First-principles data

low-density a-InGaZnO4 (ρ = 5.24 g/cm³), Ga atom (bonded to 4 O; to 5 O without the defect; 2.88 Å from the defect) at interstitial H (charge +1; as a hydroxyl; nearest metals Zn at 2.5 Å, Zn at 2.5 Å, In at 2.8 Å, In at 2.8 Å and Ga at 2.9 Å)
functional: HSE06 on r2SCAN geometries
remark: such values missed their lab check; a learned potential made the glass; includes a lasting rearrangement of the glass
⁷¹Ga quadrupole coupling C_Q (eQV_zz/h): -23.4 MHz